Simulation summary

Mg5Pt6Ni in Immm, neutral Ni-on-Mg antisite (site 1 of 3), 36-atom cell / GGA-PBEsol / DOS within ~0.4 eV of EF 0.634 states/eV per atom / spin polarization near the Fermi level -8.86 % / net spin magnetisation per cell 0.679 μ_B / maximum local spin moment 0.345 μ_B
Sr2AuBi, (110) film, about 8 Å thick, with As for the outermost Bi / HSE / E_vac − E_VBM 3.02 eV
Cu3SbS4 in Pmn21 / HISS / DOS within ~0.4 eV of EF 0.005 states/eV per atom
NdSBr in P21/c, (010) surface, 7.0 Å film / GGA-PBEsol / E_vac − E_VBM 3.69 eV
SeSiY2 in R-3m, (11-20) facet, t_film = 10.1 Å / DFT-LDA (remark: doubtful: it includes the strain energy of another functional's geometry) / specific surface energy 1.52 J/m^2
Bi3O4S8Sb5 in Imm2 / r2SCAN+D3(BJ) / mean nearest-neighbour (NN) distance of antimony for a coordination number of 4 2.475 Å
Se10Sn4Zr in P-3m1, neutral Sn vacancy (V(Sn)) (site 2 of 2), supercell size: 45 atoms, reference: pure elements / MACE-MPA-0+D3(BJ) (machine-learned potential) / formation enthalpy 4.11 eV
NiPt2 in I4/mmm / optB86b-vdW (remark: doubtful: it includes the strain energy of another functional's geometry) / formation energy from the elements -0.07 eV per atom